- ordered Ga0.5Al0.5Sb [P-4m2], Ru in an interstitial position, alloy with ordered site occupancies, growth conditions best suited to forming the defect, μ_Ru − μ_Ru(elemental) = -1.3 eV: r2SCAN+rVV10 with HSE06 band edges (remark: a lower state may be missing; not checked against measurements) formation energy in the +2 charge state with the Fermi level at the valence band maximum 3.16 eV, formation energy in the +1 charge state with the Fermi level at the valence band maximum 3.19 eV, formation energy in the 0 charge state with the Fermi level at the valence band maximum 3.41 eV, formation energy in the -1 charge state with the Fermi level at the valence band maximum 4.84 eV, formation energy in the -2 charge state with the Fermi level at the valence band maximum 5.84 eV, formation energy with the Fermi level at midgap 3.41 eV